Simulation summary

Hf2TaZn6 in P6/mmm was studied in r2SCAN, where its calculated E_g^SOC equals 0.00 eV.
BaPdAs2 in Cmcm was studied in r2SCAN, where its free-carrier plasma frequency equals 3.73 eV, its rms electron group velocity at E_F equals 6.55 ×10⁵ m/s, its product of resistivity and mean free path equals 24.5 ×10⁻¹⁶ Ω m², its min. plasma freq. equals 2.05 eV, its maximum plasma frequency equals 4.76 eV and its ρ × λ (best axis) equals 16.1 ×10⁻¹⁶ Ω m².
Within r2SCAN, LaAgIn in P-6m2 is found to have a real part of the dielectric function at 633 nm of -5.1 and an imaginary part of the dielectric constant at a wavelength of 633 nm of 22.
rhombohedral Pr2Ni7 was studied in r2SCAN, where its 5d orbital population per Pr atom (occupied states) equals 2.6, its praseodymium 5d band centre (filled states only, Fermi level at zero) equals -2.73 eV, its 3d orbital population per Ni atom (occupied states) equals 8.8 and its nickel 3d band centre (filled states only, Fermi level at zero) equals -1.87 eV.
Within r2SCAN+rVV10, C18H38FeN14Ni in P-1 is found to have a net spin moment of 0.0 Bohr magnetons per atom.
Within r2SCAN, Ba2AuGe3 in Fmmm is found to have a calculated energy gap of 0.0 eV.
CeEuCr2O6 in Imm2 was studied in HSE06, where its calculated minimum vertical gap between the valence and conduction bands equals 0.36 eV.
ZrCoAl4 in Pmma was studied in r2SCAN, where its absorptive part of the interband relative permittivity at 0.5 eV equals 44, its absorptive part of the interband relative permittivity at 0.75 eV equals 32, its absorptive part of the interband relative permittivity at 1 eV equals 32, its absorptive part of the interband relative permittivity at 1.25 eV equals 38, its absorptive part of the interband relative permittivity at 1.5 eV equals 33 and its absorptive part of the interband relative permittivity at 2 eV equals 22.